LaRuIrGa2 (No. 119) by r²SCAN -> states at the Fermi level 0.32 per eV per atom
ZrAl5 (No. 65) by r²SCAN -> volume 16.9 Å³ per atom
Pt2PdGe (No. 69) by r²SCAN -> permittivity at 633 nm (ε1) -0.66, permittivity at 633 nm (ε2) 34
TiIr2 (No. 12) by r²SCAN -> nearest neighbours (Ti–Ir) 2.66 Å